TiN(111), with a full layer of O in the places of the next N, and H on one O in three, carrying the product of O-H* + Mo(NMe2)4 → O-Mo(NMe2)3* + HNMe2, reaction Mo(NMe2)3* + H2 → MoH(NMe2)2* + HNMe2, 0.93 nm² cell
functional: optB88-vdW//r2SCAN+rVV10
remark: not checked against measurements; the precursor's own reaction is doubtful
activation barrier (from the adsorbed state): 1.76 eV
transition-state energy (relative to the separated reactants): 1.60 eV
reaction energy (from the separated reactants to the separated products): 0.64 eV

amorphous HfO2 with 6.7 OH per nm², reaction Hf(OiPr)4 → Hf(OiPr)3* + OiPr* (Hf(OiPr)4 = tetraisopropoxohafnium), 2.39 nm² cell
functional: r2SCAN+rVV10
remark: this method missed its lab check on barriers; one patch of a glass that a learned potential made; other bonds change too; the saddle may be that of another motion
activation barrier (from the adsorbed state): 1.53 eV
transition-state energy (relative to the separated reactants): -1.94 eV

Ru(0001) (clean surface), reaction C6H5S* + H2O → PhSH + OH* at a full inhibitor layer of benzenethiol (bound by PhSH → C6H5S* + ½ H2; 1.9 per nm²), 1.57 nm² supercell
functional: optB88-vdW//r2SCAN+rVV10
remark: r2SCAN+rVV10 missed its lab check on layers' densities and losses
activation barrier (from the adsorbed state): 0.95 eV
transition-state energy (relative to the separated reactants): 0.59 eV
reaction energy (from the separated reactants to the adsorbed products): 0.58 eV
reaction energy (from the separated reactants to the separated products): 3.15 eV
reaction energy (from the separated reactants to the separated products, with the surface annealed): 3.06 eV
desorption energy of the gaseous product: 2.57 eV

bare Pt(111), reaction C4H7O* → C3H7* + CO* at a full inhibitor layer of butanal (bound by butanal → C4H7O* + ½ H2; 5.4 per nm²), 1.67 nm² cell
functional: optB88-vdW//r2SCAN+rVV10
remark: r2SCAN+rVV10 missed its lab check on layers' densities and losses; the reference surface relaxed to a lower form
activation barrier: 1.74 eV

dimerized Si(100)-(2×1) surface saturated with one Cl atom per dimer atom, reaction MoCl5 → MoCl4* + Cl* (opening one of the surface's Si-Si bonds), 1.18 nm² supercell
functional: r2SCAN+rVV10
remark: this method missed its lab check on barriers; a spin crossing wasn't calculated
activation barrier (from the adsorbed state): 1.65 eV
transition-state energy (relative to the separated reactants): 1.25 eV

Mo(110) (clean surface), reaction 2 SiC4H11O3* → Si2C4H13O6* + C4H9* at a full inhibitor layer of butyltrihydroxysilane (bound by Si(nBu)(OH)3 → SiC4H11O3* + ½ H2; 5.2 per nm²), 1.54 nm² supercell
functional: optB88-vdW//r2SCAN+rVV10
remark: r2SCAN+rVV10 missed its lab check on layers' densities and losses; from a constrained structure, not a true saddle
activation barrier: 2.35 eV

β-Si3N4(0001) with 6.0 OH and 6.0 NH per nm², carrying the product of O-H* + Mo(PhEt)2 → O-Mo(PhEt)(PhEt·H)*, reaction Mo(PhEt)(PhEt·H)* + H2 → Mo(PhEt·H)(H2)* + PhEt (with the co-reactant's H-H bond parted), 1.50 nm² supercell
functional: HSE06-D3(BJ)//r2SCAN+rVV10
remark: not checked against measurements; a lower path may exist; from a constrained structure, not a true saddle; the products lie above the transition state; the reference surface relaxed to a lower form; the slab has a lower form; the surface rearranged as it relaxed
activation barrier (from the adsorbed state): 1.06 eV
transition-state energy (relative to the separated reactants): 0.97 eV

disordered RuO$_2$ layer on Ru(0001), with 3.8 OH per nm² (a model of ruthenium's native oxide), reaction HfCp2Cl2 → Hf(C5H5)Cl2* + C5H5* (with further changes of bonds; HfCp2Cl2 = dichlorobis(cyclopentadienyl)hafnium), 1.57 nm² supercell
functional: optB88-vdW//r2SCAN+rVV10
remark: r2SCAN+rVV10 missed its lab check on barriers; a lower path may exist; includes a rearrangement of the surface; its electronic state is in doubt; one patch of a glass that a learned potential made; other bonds change too
activation barrier (from the adsorbed state): 0.98 eV

amorphous SiO$_2$ surface with an OH density of 4.1 nm⁻², reaction C2F3O2* + H2 → CF3COOH + H* at a full inhibitor layer of CF3COOH (bound by CF3COOH + OH* → C2O2F3* + H2O; 3.4 per nm²), 1.45 nm² supercell
functional: optB88-vdW//r2SCAN+rVV10
remark: r2SCAN+rVV10 missed its lab check on layers' densities and losses; one patch of a glass that a learned potential made; the slab has a lower form
activation barrier (from the adsorbed state): 1.97 eV
transition-state energy (relative to the separated reactants): 1.80 eV
reaction energy (from the separated reactants to the adsorbed products): 0.56 eV
reaction energy (from the separated reactants to the separated products): 1.10 eV
desorption energy of the gaseous product: 0.53 eV

amorphous WO3 with 4.1 OH per nm² (a model of tungsten's native oxide), reaction O-H* + Ru(chd)(CO)3 → O-Ru(CO)3(chd·H)* (Ru(chd)(CO)3 = tricarbonyl(1,3-cyclohexadiene)ruthenium), 1.46 nm² cell
functional: optB88-vdW//r2SCAN+rVV10
remark: r2SCAN+rVV10 missed its lab check on barriers; a higher saddle may lie on the way; one patch of a glass that a learned potential made
activation barrier (from the adsorbed state): 0.72 eV
transition-state energy (relative to the separated reactants): -0.18 eV

W(110), with half a layer of O in threefold hollows (2×1), reaction Ru(tmm)(CO)3 → Ru(tmm)(CO)2* + CO* (Ru(tmm)(CO)3 = tricarbonyl(trimethylenemethane)ruthenium), 1.13 nm² cell
functional: RPBE//r2SCAN+rVV10
remark: r2SCAN+rVV10 missed its lab check on barriers; a bond of the adsorbed molecule is much longer than in the gas; a lower path may exist; a lower, reacted state exists; the saddle may be that of another motion
activation barrier (from the adsorbed state): 0.18 eV

GaN(0001) surface terminated by OH on three quarters of the top Ga and by H$_2$O on the remaining quarter, reaction O-H* + MoF6 → O-MoF5* + HF, 1.05 nm² supercell
functional: optB88-vdW//r2SCAN+rVV10
remark: r2SCAN+rVV10 missed its lab check on barriers; a higher saddle may lie on the way; includes a surface proton's move; the polar slab has an unscreened field; the slab has a lower form
activation barrier (from the adsorbed state): 0.53 eV

bare Cu(111), reaction Si(OH)(OtBu)3 → C12H27O4Si* + H* (by C-H scission; Si(OH)(OtBu)3 = tris(tert-butoxy)(hydroxy)silane), 1.48 nm² cell
functional: optB88-vdW//r2SCAN+rVV10
remark: r2SCAN+rVV10 missed its lab check on barriers
activation barrier (from the adsorbed state): 1.65 eV
transition-state energy (relative to the separated reactants): 0.43 eV

amorphous Al$_2$O$_3$ surface with an OH density of 7.2 nm⁻², reaction O-H* + MoO2(acac)2 → O-MoO2(acac)* + Hacac (MoO2(acac)2 = bis(acetylacetonato)dioxomolybdenum) at a full inhibitor layer of acetic acid (bound by AcOH + OH* → C2H3O2* + H2O; 5.4 per nm²), 1.11 nm² supercell
functional: optB88-vdW//r2SCAN+rVV10
remark: not checked against measurements; crowded by its periodic images; one patch of a glass that a learned potential made; the inhibitors move aside, over an unknown barrier; the reference layer relaxed to a lower form; the slab has a lower form
activation barrier (from the adsorbed state): 2.62 eV

distorted cubic TaN(100), bare, reaction Hf(NMe2)4 → C8H23HfN4* + H* (by C-H scission, on the surface's metal atoms; Hf(NMe2)4 = tetrakis(dimethylamido)hafnium), 1.54 nm² supercell
functional: RPBE//r2SCAN+rVV10
remark: r2SCAN+rVV10 missed its lab check on barriers; a structure isn't fully relaxed; includes a rearrangement of the surface; its electronic state is in doubt; the ideal slab's distortion is peculiar to this cell
activation barrier (from the adsorbed state): 1.11 eV

hydroxylated hexagonal La2O3(0001), with 10.0 OH per nm², reaction O-H* + Ru(EtCp)2 → O-Ru(EtCp)* + EtCpH (Ru(EtCp)2 = bis(ethylcyclopentadienyl)ruthenium), 1.20 nm² cell
functional: optB88-vdW//r2SCAN+rVV10
remark: r2SCAN+rVV10 missed its lab check on barriers; the slab has a lower form; the surface has many forms, and lower ones may exist
activation barrier (from the adsorbed state): 2.18 eV
transition-state energy (relative to the separated reactants): 1.08 eV

Cu$_2$O(100) bearing 5.6 bridging OH per nm², as a model of copper's native oxide, with the product of MoO$_2$Br$_2$ reacting at O-H* to give O-MoO$_2$Br* and HBr, reaction MoO2Br* + H2 → MoHO2* + HBr, 1.43 nm² supercell
functional: HSE06-D3(BJ)//r2SCAN+rVV10
remark: not checked against measurements
activation barrier (from the adsorbed state): 1.49 eV
transition-state energy (relative to the separated reactants): 1.43 eV
reaction energy (from the separated reactants to the adsorbed products): 1.03 eV
reaction energy (from the separated reactants to the separated products): 1.40 eV
desorption energy of the gaseous product: 0.38 eV

bare TiSi$_2$(001) in the C54 phase, reaction C4H12NSi* → CH3* + C3H9NSi* at a full inhibitor layer of bis(dimethylamino)dimethylsilane (bound by SiMe2(NMe2)2 → SiC4H12N* + C2H6N*; 1.3 per nm²), 1.57 nm² supercell
functional: RPBE//r2SCAN+rVV10
remark: r2SCAN+rVV10 missed its lab check on layers' densities and losses; the slab has a lower form
activation barrier: 1.18 eV

wz-CoO(0001) with 5.7 bridging OH nm⁻², as a model of the native oxide on cobalt, reaction Mo(C6H6)2 → Mo(C6H6)* + C6H6, 1.40 nm² supercell
functional: rev-vdW-DF2//r2SCAN+rVV10
remark: r2SCAN+rVV10 missed its lab check on barriers; a lower path may exist; this method nearly closes the oxide's gap
activation barrier (from the adsorbed state): 0.85 eV